* Si(110), with one H on each top Si atom, then modified (added H: 4.8 per nm²), recoil ejection of SiH3 from the surface, whole SiH3 group kicked along the outward surface normal, 1 Si–Si bond to the surface, group's Si atom 0.97 Å below the topmost atom, 1.25 nm² cell, 0 K: r2SCAN molecular dynamics (remark: not checked against measurements) estimated final outward KE of escaped SiH3 following a recoil of 4.104 eV 0.15 eV, estimated final outward KE of escaped SiH3 following a recoil of 4.342 eV 0.47 eV